compound; system; method; remark; E_bind(H) referenced to H interstitial 5.3 Å deep in GaN, EF at valence-band maximum of GaN, positive for binding [eV]; hydrogen binding energy (> 0 if bound) relative to the interstitial 5.3 Å within GaN, EF at mid-gap of GaN [eV]; Eb (positive = bound) vs. H_i at 5.3 Å depth in GaN, EF = E_CBM of GaN [eV]
interfacial N dangling bond backed by three Ga, with H added, in Si3N4/GaN(1-100); 1.1 angstroms inside the GaN from interface 2; r²SCAN; "one site in one model; a lower structure may be missing; not checked against measurements"; 2.22; 3.27; 2.91